Calculated properties

Task: estimate the r²SCAN+U result for KCrV2O7 [P2/c].
Answer: volume 12 Å3/atom